{"formula": "zinc-blende GaAs", "sg": "F-43m", "case": "Ir(Ga), charge 0, spin 1, about Cs symmetry, nucleus: As with 1 Ir at 2.40 Å and 3 Ga at 2.45 to 2.49 Å, 2.4 Å from the atom with the most spin, mean of 2 alike", "xc": "PBEsol on HSE06 geometries", "remark": "the ground state is unsure", "C_Q(⁷⁵As) [MHz]": 24.0, "spin density integrated over the atom's Voronoi cell [electrons]": 0.128}